Calculations on AgPb(1 1 0) surface in Pm-3m, cubic (7.8 Å film) with PBE yield a mean nearest-neighbor separation of 3.122 Å, a height difference between the highest and lowest nuclei in the film of 5.310 Å and a shortest interatomic distance of 3.069 Å. Calculations on a neutral In-on-Al antisite (6-fold site) in InGaAl2O6 in Cm, monoclinic (30-atom cell, from the pure elements) with MACE-MPA-0 (machine-learned potential) yield a ΔE_f of 3.3 eV. Calculations on a neutral As-on-B antisite in Al3BAs4 in R3m (32-atom cell, from the pure elements) with PBEsol (remark: doubtful) yield a ΔE_f of -0.6 eV. With PBEsol, we obtain for Co4HfZrSi4 in Cmmm, orthorhombic a speed of sound (longitudinal, polycrystalline) of 6.769 km/s, a transverse sound velocity v_t of the polycrystalline aggregate of 3.868 km/s and a θ_D from the mean sound velocity of 543.4 K. With PBE, we obtain for a Sn-on-As substitution (next to 1 Al and 3 Ga) in Ga2AlAs3 in Imm2, orthorhombic (under +0.75% of biaxial strain in the (001) plane, 1 in 15) (remark: doubtful: it includes the strain energy of another functional's geometry) an energy of substitution of 1.8 eV. With r2SCAN, we obtain for a neutral Si-site vacancy (site 11 of 11) in GeSi11 in Cm, monoclinic (36-atom cell) a mean outward NN displacement Δr around the defect of -0.112 Å and a maximum host-atom displacement of 0.144 Å. With PBEsol, we obtain for GaAlN2 in P3m1, trigonal a lattice parameter a of 3.147 Å, a c of 10.18 Å, a mass per unit volume of 4.744 g/cm3, a mean nearest-neighbor separation of 1.911 Å and a shortest interatomic distance of 1.898 Å. Calculations on a neutral Se-on-S antisite (site 1 of 5) in Sn3S5Se in P3m1, trigonal (36-atom cell) with PBE+D3(BJ) yield a mean outward NN displacement Δr around the defect of 0.024 Å and a maximum host-atom displacement of 0.036 Å.